Computed values

rev-vdW-DF2 predicts that the dissociation of adsorbed BH2N(CH3)2 into adsorbed BHN(CH3)2 and H on Mo(110) has a B–H distance in the transition state, breaking bond of 2.03 angstrom, an abs(ν_imag) at the TS, rigid slab of 710 cm^-1, a Bader charge on the adsorbate in the transition state (net) of -0.76 e and a ZPE correction to E_a,fwd of -0.13 eV.